{"formula": "m-ZrO₂", "case": "Ptᵢ defect", "xc": "r2SCAN", "remark": "this charge state isn't settled", "nearest-neighbour Pt–O distance, charge state +4 [angstrom]": 1.96}
{"formula": "B-Ta2O5", "sg": "C2/c", "case": "interstitial Pt", "xc": "HSE06", "nearest-neighbour Pt–O distance, charge state +6 [angstrom]": 1.88, "nearest-neighbour Pt–O distance, charge state +5 [angstrom]": 1.89, "nearest-neighbour Pt–O distance, charge state +4 [angstrom]": 1.95, "nearest-neighbour Pt–O distance, charge state +2 [angstrom]": 1.98, "nearest-neighbour Pt–O distance, charge state 0 [angstrom]": 1.96}
{"formula": "α-Ga₂O₃", "case": "Pt_{Ga} defect", "xc": "HSE06", "remark": "this charge state isn't settled", "nearest-neighbour Pt–O distance, charge state 0 [angstrom]": 2.01, "off-center displacement of Pt (charge state 0) [angstrom]": 0.09, "nearest-neighbour Pt–O distance, charge state -1 [angstrom]": 2.01, "off-center displacement of Pt (charge state -1) [angstrom]": 0.09}
{"formula": "hexagonal La₂O₃", "case": "Ptᵢ defect", "xc": "r2SCAN", "nearest-neighbour Pt–O distance, charge state +4 [angstrom]": 2.08, "nearest-neighbour Pt–O distance, charge state +2 [angstrom]": 2.01, "nearest-neighbour Pt–O distance, charge state 0 [angstrom]": 2.04}